Simulation summary

According to HISS, N on O's site in amorphous InGaZnO4 of low density (5.24 g/cm³) (at an O site originally bonded to Ga at 1.82 Å, Zn at 1.90 Å, In at 2.11 Å) (remark: a learned potential made the glass; not checked against measurements, and a related check on crystals missed; a single hole may be bound too weakly; one site in one model; includes a lasting rearrangement of the glass) has an effective U of the defect of 0.97 eV.
According to DFT-HSE06, an interface-adjacent O vacancy in the SiO2/4H-SiC(1-100) heterostructure (a-SiO2 side, 5.5 Å from interface 2, site with 2 Si nearest neighbors) (remark: one site in one model; this method missed its lab check) has an effective correlation energy U_eff at charge state +1 of -1.16 eV.
At the HISS level, a Si monovacancy near the interface between SiO2 and Si(110) (depth 8.6 Å in Si (interface 1), site coordinated by 4 Si) (remark: one site in one model; the same calculation in HSE06 missed its lab check) shows an effective correlation energy U_eff at charge state +1 of 0.37 eV, an effective correlation energy U_eff at charge state 0 of 0.58 eV and an effective correlation energy U_eff at charge state -1 of 0.31 eV.